DFT results

## the aqueous reaction H2O + SiH(GeH3)2(SiH3) → SiH(OH)(GeH3)(SiH3) + GeH4, undissociated molecules at 1 mol/L in pure water, no explicit solvent
PBE0-D3(BJ)/SMD//B3LYP-D4 results
remark: checked against only a few measurements
reaction free energy at 25 °C: -30.6 kJ/mol

## H2O + SiF(OH)2(CH2SiH3) reaction yielding SiH3(CH3) + SiF(OH)3 in water, undissociated molecules at 1 mol/L in pure water, no explicit solvent
r2SCAN-D4/SMD//B3LYP-D4 results
remark: checked against only a few measurements
reaction free energy at 25 °C: -95.6 kJ/mol

## H2O + Si(OH)3(OHfF3) reaction yielding Si(OH)4 + HfF3(OH) in water, undissociated molecules at 1 mol/L in pure water, no explicit solvent
ωB97M-V/SMD//B3LYP-D4 results
remark: checked against only a few measurements
reaction free energy at 25 °C: 4.8 kJ/mol
electronic energy change of the reaction: 31.2 kJ/mol

## H2O + In(OH)2(NH2)(H2O) reaction yielding NH3 + In(OH)3(H2O) in water, undissociated molecules at 1 mol/L in pure water, no explicit solvent
r2SCAN-D4/SMD//B3LYP-D4 results
remark: checked against only a few measurements
reaction free energy at 25 °C: 33.9 kJ/mol

## H2O + SiF(OH)2(SiH3) reaction yielding SiF(OH)3 + SiH4 in water, undissociated molecules at 1 mol/L in pure water, no explicit solvent
ωB97M-V/SMD//B3LYP-D4 results
remark: checked against only a few measurements
reaction free energy at 25 °C: -128.0 kJ/mol
electronic energy change of the reaction: -111.8 kJ/mol

## H2O + SiH3Br reaction yielding HBr + SiH3(OH) in water, undissociated molecules at 1 mol/L in pure water, no explicit solvent
ωB97M-V/SMD//B3LYP-D4 results
remark: checked against only a few measurements
reaction free energy at 25 °C: 4.6 kJ/mol
electronic energy change of the reaction: 18.6 kJ/mol

## aqueous reaction HOOCCOOH + Sn(OH)3(OGa(OH)2(H2O)) → Sn(OH)3(OC(O)(C(O)(OH))) + Ga(OH)3(H2O), undissociated molecules at 1 mol/L in pure water, no explicit solvent
r2SCAN-D4/SMD//B3LYP-D4 results
remark: checked against only a few measurements
reaction free energy at 25 °C: -3.2 kJ/mol

## reaction of Ti(OH)3(NHTi(OH)3) with H2O in water to yield Ti(OH)3(NH2) and Ti(OH)4, undissociated molecules at 1 mol/L in pure water, no explicit solvent
DLPNO-CCSD(T)/CBS//B3LYP-D4 plus ωB97M-V/SMD solvation results
remark: checked against only a few measurements
reaction free energy at 25 °C: -69.2 kJ/mol

## the aqueous reaction H2O + [BF(OH)3]⁻ → HF + [B(OH)4]⁻, undissociated molecules at 1 mol/L in pure water, no explicit solvent
r2SCAN-D4/SMD//B3LYP-D4 results
remark: ωB97M-V favors borates' fluorination far too much, to judge by measurements; the continuum hydrates HF too weakly
reaction free energy at 25 °C: 58.1 kJ/mol

## HF + SnH3(GeH3) reaction yielding GeH3F + SnH4 in water, undissociated molecules at 1 mol/L in pure water, no explicit solvent
DLPNO-CCSD(T)/CBS//B3LYP-D4 plus ωB97M-V/SMD solvation results
remark: checked against only a few measurements; the continuum hydrates HF too weakly
reaction free energy at 25 °C: -3.2 kJ/mol

## the aqueous reaction HF + Hf(OH)3(NHHf(OH)3) → Hf(OH)3(NH2) + HfF(OH)3, undissociated molecules at 1 mol/L in pure water, no explicit solvent
ωB97M-V/SMD//B3LYP-D4 results
remark: checked against only a few measurements; the continuum hydrates HF too weakly
reaction free energy at 25 °C: -108.8 kJ/mol
electronic energy change of the reaction: -108.4 kJ/mol

## CH3C(O)OOH + SiH(SiH3)3 reaction yielding CH3COOH + Si(OH)(SiH3)3 in water, undissociated molecules at 1 mol/L in pure water, no explicit solvent
LC-ωPBE-D3(BJ)/SMD//B3LYP-D4 results
remark: checked against only a few measurements
reaction free energy at 25 °C: -396.7 kJ/mol

## CH3C(O)OOH + SiH(OH)(GeH3)(SiH3) reaction yielding CH3COOH + Si(OH)2(GeH3)(SiH3) in water, undissociated molecules at 1 mol/L in pure water, no explicit solvent
ωB97M-V/C-PCM//B3LYP-D4 results
remark: checked against only a few measurements
reaction free energy at 25 °C: -431.9 kJ/mol

## the aqueous reaction HF + SiH(SiH3)2(OSiH3) → SiHF(SiH3)(OSiH3) + SiH4, undissociated molecules at 1 mol/L in pure water, no explicit solvent
r2SCAN-D4/SMD//B3LYP-D4 results
remark: checked against only a few measurements; the continuum hydrates HF too weakly
reaction free energy at 25 °C: -135.6 kJ/mol

## H3PO4 + Ti(OH)3(OTiF3) = TiF3(OP(O)(OH)2) + Ti(OH)4 (aqueous, forward reaction), undissociated molecules at 1 mol/L in pure water, no explicit solvent
DLPNO-CCSD(T)/CBS//B3LYP-D4 plus ωB97M-V/SMD solvation results
remark: checked against only a few measurements
reaction free energy at 25 °C: 33.1 kJ/mol

## reaction of Si(OH)3(OHf(OH)3) with H3PO4 in water to give Si(OH)3(OP(O)(OH)2) and Hf(OH)4, undissociated molecules at 1 mol/L in pure water, no explicit solvent
ωB97M-V/SMD//B3LYP-D4 results
remark: checked against only a few measurements
reaction free energy at 25 °C: 22.6 kJ/mol
electronic energy change of the reaction: 22.2 kJ/mol